r2SCAN predicts that ordered Hg0.75Zn0.25S0.5Te0.5 in P3m1 has a formation energy of -0.28 eV per atom.